First-principles data

Calculations on a 2D sheet of InGaSeTe (two layers, turned 180°, Te over In) with r2SCAN+D3(BJ) (remark: doubtful) yield an electron affinity χ of 4.45 eV.

Calculations on a 2D sheet of GaSe (gallium selenide) (two layers, turned 180°, Se over Se) with revPBE+D3(BJ) yield an electron affinity χ of 3.80 eV.

Calculations on a 2D sheet of GaTe (gallium telluride) (two layers, turned 180°, Te over Ga) with DFT (LDA) yield an electron affinity χ of 4.44 eV.

Calculations on a 2D sheet of WSSe (two layers, turned 180°, S over W) with DFT (LDA) (remark: doubtful) yield an electron affinity χ of 3.56 eV.

With DFT (LDA), we obtain for a 2D sheet of MoTe₂ (molybdenum telluride) (two layers, turned 180°, Te over a hollow) an electron affinity χ of 3.98 eV.

Calculations on a 2D sheet of InS (indium sulfide) (two layers, parallel, S over In) with DFT (LDA) yield an electron affinity χ of 5.05 eV.

Calculations on a sheet of Bi2Te3 (two layers, turned 180°, Te over a deeper Te) with PBE+D3(BJ) (remark: doubtful) yield an electron affinity χ of 4.29 eV.

Calculations on a 2D sheet of SnSSe (two layers, parallel, S over S) with DFT (LDA) (remark: doubtful) yield an electron affinity χ of 5.33 eV.

With RPBE, we obtain for a 2D sheet of WSeTe (two layers, turned 180°, Se over Te) (remark: doubtful) an electron affinity χ of 3.00 eV.

With PBE+D3(BJ), we obtain for a sheet of CaCl2 (two layers, parallel, Cl over Ca) an electron affinity χ of 2.53 eV.

Calculations on a 2D sheet of SiSSe (two layers, turned 180°, Se over Si) with PBE+D3(BJ) (remark: doubtful) yield an electron affinity χ of 5.51 eV.

With vdW-DF-cx, we obtain for a 2D sheet of AsSbSe₂Te (remark: doubtful) an electron affinity χ of 4.74 eV.

With rev-vdW-DF2, we obtain for a 2D sheet of MoSe₂ (molybdenum selenide) (two layers, turned 180°, Se over Se) an electron affinity χ of 4.13 eV.

Calculations on a sheet of GaS (two layers, parallel, S over Ga) with PBE+D4 yield an electron affinity χ of 3.87 eV.

Calculations on a sheet of In2SeS (two layers, turned 180°, Se over In) with PBE+D3(BJ) (remark: doubtful) yield an electron affinity χ of 4.84 eV.

Calculations on a sheet of Sb2Se2Te (two layers, turned 180°, Se over Te) with DFT-HSE06 yield an electron affinity χ of 4.61 eV.

Calculations on a 2D sheet of Y₂Te₂Se (two layers, parallel, Te over Te) with DFT (LDA) yield an electron affinity χ of 5.27 eV.

With PBE+D4, we obtain for a 2D sheet of BiSbSe₃ (two layers, parallel, Se over a deeper Se) (remark: doubtful) an electron affinity χ of 4.97 eV.

With r2SCAN+D3(BJ), we obtain for a sheet of SnSe2 (two layers, turned 180°, Se over Se) an electron affinity χ of 5.32 eV.

With rev-vdW-DF2, we obtain for a 2D sheet of ordered GaTe₀.₅Se₀.₅ (two layers, parallel, Te over a hollow) (remark: doubtful) an electron affinity χ of 4.83 eV.

With DFT (LDA), we obtain for a 2D sheet of PtSe₂ (platinum selenide) (two layers, parallel, Se over Se) an electron affinity χ of 4.73 eV.

Calculations on a 2D sheet of Bi₂Se₂Te (two layers, turned 180°, Se over Te) with LAK yield an electron affinity χ of 4.45 eV.

With PBE+D3(BJ), we obtain for a sheet of Zn2PBr (remark: doubtful) an electron affinity χ of 3.89 eV.

With HSE03, we obtain for a 2D sheet of MoS₂ (molybdenum sulfide) (two layers, parallel, S over S) an electron affinity χ of 4.03 eV.